Simulation summary

Task: estimate the r2SCAN result for the (131) surface of MnNi5 in Cmmm (remark: on (131), next to Mn and Ni).
Answer: H2O dissociated-state energy with the fragments next to each other (r2SCAN meta-GGA) -1.26 eV

Task: estimate the r2SCAN result for Sb3AsTe6(11-20) in R3m (remark: on (11−20), next to Sb and Te).
Answer: dissociative adsorption barrier of gas-phase H2 (r2SCAN) 0.99 eV and energy of the H2 dissociation transition state with the r2SCAN functional 0.99 eV

Task: estimate the HSE06+D3 result for Bi4As2S3 in P-3m1 (elements: As and S).
Answer: formation energy E_f of the most favorable As–S swap defect -0.05 eV

Task: estimate the r2SCAN+rVV10 result for Cd2Sn2Sb3As in C2.
Answer: elastic shear modulus 21 GPa and Young's modulus of elasticity 55 GPa

Task: estimate the r2SCAN result for a neutral N vacancy in La5Th3N8 in R-3m.
Answer: change in net spin moment caused by a single vacancy 0.00 μB

Q: What does HSE06+D3 give for LuSc15In16S48 in P1?
A: The density is 3.91 g/cm³ and the formation energy with respect to competing phases is 51 meV atom⁻¹.

Task: estimate the r2SCAN result for PbZr15O32(1-31) in P1.
Answer: surface formation energy 1.34 J/m²

Task: estimate the r2SCAN+rVV10 result for K3Ag3As2 in R-3m.
Answer: ΔEf -0.43 eV/atom

Task: estimate the r2SCAN result for MgNi7S16 in R-3.
Answer: density 4.14 g/cm³, formation energy with respect to competing phases 12 meV atom⁻¹ and atomisation energy per atom 3.90 eV/atom

Q: What does r2SCAN+rVV10 give for Na2Hf(OH)6 in R-3?
A: The elastic shear modulus is 25 GPa and the Young's modulus of elasticity is 61 GPa.

Q: What does r2SCAN+rVV10 give for AgCd2InS4(001) in Cm?
A: The surface formation energy is 0.53 J/m².

Task: estimate the r2SCAN result for Tm4PtGe3(001) in Pmm2.
Answer: surface formation energy 1.04 J/m²

Q: What does r2SCAN+rVV10 give for CsY3O5 in Pnma?
A: The atomic volume is 17.4 Å3/atom.

Q: What does r2SCAN give for a neutral O vacancy in Li2ZrTeO6 in R3 (O-rich)?
A: The formation energy is 3.12 eV.

Q: What does r2SCAN give for Er3Rh7P4 in C2/m?
A: The density is 10.34 g/cm³, the formation energy with respect to competing phases is -12 meV atom⁻¹ and the electronic density of states at the Fermi level N(EF) is 0.56 per eV per atom.

Q: What does r2SCAN give for CaPt2Al3 in C2/m?
A: The total magnetic moment per atom is 0.00 Bohr magnetons per atom.

Task: estimate the r2SCAN result for BaNi2Al9(20-21) in P6/mmm (spin-unpolarized).
Answer: work function 3.96 eV

Q: What does r2SCAN+rVV10 give for Cu2Al2TeSe3 in C2?
A: The bulk elastic modulus is 70 GPa.

Task: estimate the G0W0 from r2SCAN, with spin-orbit coupling where it matters, at 300 K result for BaSi6N8 in Imm2 (start: r²SCAN, carriers: electrons).
Answer: n-type DOS effective mass md* at the G₀W₀ level 1.93 mₑ

Task: estimate the r2SCAN+U result for SrMgFe2Ti2(PO4)6 in R3.
Answer: density 3.23 g/cm³ and formation energy with respect to competing phases 30 meV atom⁻¹

Q: What does r2SCAN give for pyrochlore La2Ir2O7?
A: The calculated band gap is 0.00 eV.

Task: estimate the r2SCAN result for the (001) surface of LaNbO4 in I41/a (remark: on (001), nearest to Nb and O).
Answer: H2 dissociated-state energy with the fragments next to each other (r2SCAN meta-GGA) 0.81 eV

Task: estimate the r2SCAN result for stannite silver zinc tin sulfide.
Answer: atomic volume 22.9 Å3/atom

Q: What does the study of adsorption in HSE06+D4 (starting from r2SCAN's structures) give for Ti3GeO8(100) in Cmmm (slab: large)?
A: The CO adsorption energy (HSE06+D4) is -0.60 eV.

Q: What does r2SCAN give for Fe5Be in Cmmm?
A: The ΔEf is -0.01 eV/atom.

Q: What does r2SCAN+rVV10 give for the (110) surface of CaSmAlO4 in I4mm (remark: 4f levels left out)?
A: The EA (semi-local DFT) is 2.79 eV and the ionisation potential from a semi-local functional is 6.54 eV.

Task: estimate the the study of adsorption in HSE06 (starting from r2SCAN's structures) result for HfZr4C5(001) in I4/mmm (remark: on one of two sides that nearly tie).
Answer: hybrid-DFT (HSE06) adsorption energy for *H -0.85 eV, OH adsorption energy (HSE06) 0.372 eV and HSE06 adsorption energy difference E_ads(H) − E_ads(OH) -1.23 eV

Task: estimate the r2SCAN result for Hf3Al in P63/mmc.
Answer: ΔEf -0.24 eV/atom

Task: estimate the r2SCAN result for Ca3Ni2Sn7 in Cmmm.
Answer: ΔEf -0.44 eV/atom

Q: What does G0W0 from r2SCAN give for double perovskite Ba2ScNbO6 in Fm-3m?
A: The calculated difference between the direct and fundamental G0W0 band gaps without excitonic effects is 0.00 eV.

Task: estimate the BEEF-vdW, on RPBE's structures result for the (01-12) surface of Ti3N2 in R-3c.
Answer: H adsorption energy (BEEF-vdW) -0.98 eV

Task: estimate the r2SCAN+rVV10 result for BaAs2S4 in P21/c.
Answer: total magnetic moment per atom 0.00 Bohr magnetons per atom